Computed values

Formula; Space group; Case; Theory; Remark; Energy of substitution [eV]
MoN (molybdenum nitride); P6₃/mmc, No. 194; Nb_{Mo} defect (site 2 of 2), site fraction 1/16; GGA-PBEsol; doubtful: it includes the strain energy of another functional's geometry; -1.42
SnPbSTe; R3m, No. 160; Bi_{Sn} defect, site fraction 1/7; GGA-PBEsol; -; 0.73
AuAlV₂O₇ (gold aluminum vanadium oxide); C2, No. 5; W_{V} defect, site fraction 1/6; GGA-PBEsol; -; 1.83
Na₂Te (sodium telluride); Pnma, No. 62; P_{Te} defect, site fraction 1/8; GGA-PBE; -; 2.65
wurtzite InN; P6₃mc, No. 186; S_{N} defect, site fraction 1/18; LDA; doubtful: it includes the strain energy of another functional's geometry; 0.04
MgZn2-type Os₂Sc; -; Hf_{Sc} defect, site fraction 1/12; optB86b-vdW; doubtful: it includes the strain energy of another functional's geometry; -0.01
ordered AlP₀.₂₅As₀.₇₅; Pmm2, No. 25; C_{P} defect, -2.4% biaxial strain in the (001) plane, 1/4 doping; GGA-PBEsol; -; 2.07
TiMoN₂ (titanium molybdenum nitride); P3m1, No. 156; vanadium replacing Mo (site 2 of 2), site fraction 1/8; MACE-MPA-0 (machine-learned potential); -; -0.84